With HSE06, we obtain for Pb4 S2 Se1 Te1 (Fmm2) (remark: doubtful: it includes the strain energy of another functional's geometry) a mixing energy relative to Pb<sub>2</sub>STe and Pb<sub>2</sub>SSe in the Pmm2 structure of -4.643 meV atom⁻¹.